Q: What does MS2 give for BaCdH₆Ru (space group Cm) (remark: doubtful: it includes the strain energy of another functional's geometry)?
A: The energy of formation is -0.29 eV per atom.

Task: estimate the GGA-PBEsol result for Al₃As₂Sb (space group I4̄m2).
Answer: hole mass (harmonic mean over directions) 0.208 m_e, shear modulus (Hill average) 35.27 GPa, Young's modulus (Hill average) 89.53 GPa, elastic constant C11 119.1 GPa and elastic constant C12 27.17 GPa

Task: estimate the TASK result for Cd5OS4 (space group I-4m2).
Answer: calculated smallest direct gap 2.104 eV

Task: estimate the r2SCAN+D3(BJ)-ATM result for LuNbO₄ (lutetium niobate) (space group Cmc2₁) (remark: doubtful: it includes the strain energy of another functional's geometry).
Answer: energy of formation -3.32 eV per atom

Q: What does PET-MAD-S 1.6 (machine-learned potential) give for hafnium lead carbide MAX phase (-0.75% biaxial strain in the (0001) plane)?
A: The volume is 17.7 Å³ per atom.

Task: estimate the PBEsol+D3 result for Cd3Zn3Se5Te (space group P3m1).
Answer: volume 25.8 Å³ per atom

Task: estimate the HSEsol result for Cd₂SeTe₅Zn₄ (space group P3m1).
Answer: calculated smallest direct gap 1.080 eV

Task: estimate the GLLB-SC result for AlBP₂ (space group R3m) (+1.2% shear strain between [1-100] and [0001]).
Answer: calculated smallest direct gap 2.055 eV